[vdW-DF3-opt1] BiAsSe3 in R3m, rhombohedral: electron effective mass m* = 0.19 m0
[LDA] BiSbS2Br2 in P-1, triclinic: electron effective mass m* = 0.27 m0
[HSE06] Ag2InGaF6 in C2/m, monoclinic: electron effective mass m* = 0.77 m0
[LDA] Al4NAs2P in I-4: electron effective mass m* = 0.23 m0
[r2SCAN] PbZn4SeTe4 in R3m, rhombohedral: electron effective mass m* = 0.73 m0
[r2SCAN] Sr2RuH6 in Fm-3m, cubic: electron effective mass m* = 0.71 m0
[r2SCAN] Ge3Si5C8 in P3m1, trigonal: electron effective mass m* = 0.39 m0
[r2SCAN] Li2GaScO4 in I-4, tetragonal: electron effective mass m* = 0.54 m0
[LDA] NaICl2 in C2/c (remark: doubtful): electron effective mass m* = 0.81 m0
[r2SCAN] Pb2Hg2ZnS5 in I-4m2, tetragonal: electron effective mass m* = 1.42 m0
[TASK] Ba2AuP in Fm-3m, cubic: electron effective mass m* = 0.21 m0
[HISS] Ca2CrSbO6 in C2/m, monoclinic (remark: doubtful): electron effective mass m* = 0.79 m0
[LDA] CaZn5O6 in P31m: electron effective mass m* = 0.22 m0
[r²SCAN+SOC] Cs2MgPbSe2S2 in C2, monoclinic (remark: doubtful): electron effective mass m* = 1.45 m0
[TASK] LaHAt2 in P63/mmc, hexagonal: electron effective mass m* = 1.29 m0
[TM] BiCuO2 in P63/mmc, hexagonal: electron effective mass m* = 0.40 m0
[optB88-vdW] CsSrH2F in P4/mmm, tetragonal: electron effective mass m* = 0.46 m0
[PBEsol] Tl2AsPF8 in C2, monoclinic: electron effective mass m* = 1.52 m0
[PBEsol] Rb3LuBr5Cl in P1, triclinic: electron effective mass m* = 0.38 m0
[HSE06+D3(BJ)] Al2Ga2TeSe2S in Pm, monoclinic (remark: doubtful): electron effective mass m* = 0.36 m0
[r²SCAN+rVV10] MgZn3Te2SSe in Amm2, orthorhombic: electron effective mass m* = 0.15 m0
[PBEsol] NaYPoTe in R-3m, rhombohedral: electron effective mass m* = 0.43 m0
[GAM] Cd2HgBe2S5 in R3m, rhombohedral: electron effective mass m* = 0.23 m0
[r²SCAN+rVV10] RbAg2AuS2 in C2/m, monoclinic: electron effective mass m* = 0.40 m0
[r2SCAN] LaNbS4 in I41/a, tetragonal (remark: doubtful): electron effective mass m* = 1.81 m0
[r²SCAN+D3(BJ)-ATM] CsKCd2AsP in C2/m, monoclinic: electron effective mass m* = 0.06 m0
[GAM] MgCd2ZnS4 in R3m, rhombohedral: electron effective mass m* = 0.20 m0
[r2SCAN] Ca2TiGeO6 in Fm-3m, cubic (remark: doubtful): electron effective mass m* = 1.49 m0
[mBEEF] RbNa2H3 in Immm, orthorhombic: electron effective mass m* = 0.75 m0
[PBEsol+D4] CsRbH2 in R3m, rhombohedral: electron effective mass m* = 0.42 m0
[WC] TiSiO4 in C2221, orthorhombic (remark: doubtful): electron effective mass m* = 3.59 m0
[r2SCAN] PbCdSSe in R3m, rhombohedral: electron effective mass m* = 0.22 m0